{"compound": "niobium telluride (Nb2Te)", "space_group": "C2/m", "system": "(110) surface, 10.2 Å thick layer", "method": "r2SCAN meta-GGA", "electronic DOS in a window of about ±0.2 eV centered on the Fermi energy [states/eV per atom]": 0.555}
{"compound": "V3Ru5 intermetallic", "space_group": "Pbam", "system": "(100) surface, 13.0 Å thick layer", "method": "r2SCAN+SOC", "electronic DOS in a window of about ±0.2 eV centered on the Fermi energy [states/eV per atom]": 0.631}
{"compound": "LaAuAl intermetallic", "space_group": "Imm2", "system": "(100) surface, 6.9 Å thick layer", "method": "HSE06 hybrid DFT", "electronic DOS in a window of about ±0.2 eV centered on the Fermi energy [states/eV per atom]": 0.595}
{"compound": "Mg5In intermetallic", "space_group": "R32", "method": "r2SCAN-L", "electronic DOS in a window of about ±0.2 eV centered on the Fermi energy [states/eV per atom]": 0.435}
{"compound": "Nb2MoGa2 intermetallic", "space_group": "P4/mbm", "method": "r2SCAN+SOC", "electronic DOS in a window of about ±0.2 eV centered on the Fermi energy [states/eV per atom]": 0.328}
{"compound": "CuGe2As3(010) surface", "space_group": "Imm2", "system": "17.7 Å thick layer", "method": "HSE06 hybrid DFT", "electronic DOS in a window of about ±0.2 eV centered on the Fermi energy [states/eV per atom]": 0.107}
{"compound": "NbRu2Fe intermetallic", "space_group": "P4/mmm", "system": "(110) surface, 6.6 Å thick layer", "method": "DFT (PBEsol)", "electronic DOS in a window of about ±0.2 eV centered on the Fermi energy [states/eV per atom]": 1.033, "DOS spin polarization near EF [%]": -0.34, "largest local magnetic moment (spin contribution) [μ_B]": 2.955}
{"compound": "PdAu3In2 intermetallic", "space_group": "C2/m", "system": "(100) surface, 11.9 Å thick layer", "method": "r2SCAN meta-GGA", "electronic DOS in a window of about ±0.2 eV centered on the Fermi energy [states/eV per atom]": 0.310}
{"compound": "Ta2Nb5", "space_group": "R-3m", "system": "(0001) surface, 13.3 Å film", "method": "r2SCAN+SOC", "electronic DOS in a window of about ±0.2 eV centered on the Fermi energy [states/eV per atom]": 1.224}
{"compound": "scandium telluride (Sc3Te4)", "space_group": "C2/m", "method": "vdW-DF2", "electronic DOS in a window of about ±0.2 eV centered on the Fermi energy [states/eV per atom]": 0.551}
{"compound": "Hf2Ti2C3N", "space_group": "R-3m", "method": "DFT (PBEsol)", "electronic DOS in a window of about ±0.2 eV centered on the Fermi energy [states/eV per atom]": 0.241}
{"compound": "TiMo8 intermetallic", "space_group": "C2/m", "system": "(100) surface, 12.0 Å thick layer", "method": "r2SCAN+SOC", "electronic DOS in a window of about ±0.2 eV centered on the Fermi energy [states/eV per atom]": 0.592}
{"compound": "yttrium zinc gallium germanide (Y3ZnGa3Ge2)", "space_group": "P-62m", "method": "WC", "electronic DOS in a window of about ±0.2 eV centered on the Fermi energy [states/eV per atom]": 0.357}
{"compound": "Nb6FeAs2", "space_group": "P-62m", "method": "r2SCAN-L", "electronic DOS in a window of about ±0.2 eV centered on the Fermi energy [states/eV per atom]": 0.741}
{"compound": "Sc2ZrAl5", "space_group": "I4/mmm", "system": "(100) surface, 6.1 Å film", "method": "HSE06 hybrid DFT", "electronic DOS in a window of about ±0.2 eV centered on the Fermi energy [states/eV per atom]": 0.445}
{"compound": "In2Al intermetallic", "space_group": "C2/c", "system": "(001) surface, 6.7 Å thick layer", "method": "HISS", "electronic DOS in a window of about ±0.2 eV centered on the Fermi energy [states/eV per atom]": 0.330}
{"compound": "CuInSn", "space_group": "P42/mmc", "system": "(101) surface, 7.3 Å film", "method": "HSE12", "electronic DOS in a window of about ±0.2 eV centered on the Fermi energy [states/eV per atom]": 0.287}
{"compound": "α-VIr(100) surface", "space_group": "Cmmm", "system": "11.5 Å thick layer", "method": "MS1", "electronic DOS in a window of about ±0.2 eV centered on the Fermi energy [states/eV per atom]": 1.016}
{"compound": "Ti5Rh4Pt intermetallic", "space_group": "P4/mmm", "system": "(101) surface, 11.4 Å thick layer", "method": "OFR2", "electronic DOS in a window of about ±0.2 eV centered on the Fermi energy [states/eV per atom]": 0.996}
{"compound": "titanium niobium carbide (Ti2NbC)", "system": "(100)-oriented film, around 10 Å in thickness, indices relative to the ordered structure's axes, outermost Ti exchanged for Cr", "method": "HSE12s", "electronic DOS in a window of about ±0.2 eV centered on the Fermi energy [states/eV per atom]": 0.408, "DOS spin polarization near EF [%]": -3.83, "largest local magnetic moment (spin contribution) [μ_B]": 2.723}
{"compound": "CaSn2 intermetallic", "space_group": "R-3m", "method": "mBEEF", "electronic DOS in a window of about ±0.2 eV centered on the Fermi energy [states/eV per atom]": 0.170, "mean Fermi velocity ⟨vF⟩ [10⁵ m/s]": 4.216}
{"compound": "Nb2PdSi2", "space_group": "P4/mbm", "system": "(100) surface, 9.6 Å film", "method": "DFT (PBEsol)", "electronic DOS in a window of about ±0.2 eV centered on the Fermi energy [states/eV per atom]": 0.800}
{"compound": "Sr2PtI", "space_group": "P21/m", "system": "(100) surface, 12.3 Å film", "method": "HSE06 hybrid DFT", "remark": "doubtful", "electronic DOS in a window of about ±0.2 eV centered on the Fermi energy [states/eV per atom]": 0.278}
{"compound": "Sc3Zr", "space_group": "P4/mmm", "system": "(110) surface, 9.0 Å film", "method": "DFT-LDA", "electronic DOS in a window of about ±0.2 eV centered on the Fermi energy [states/eV per atom]": 1.725}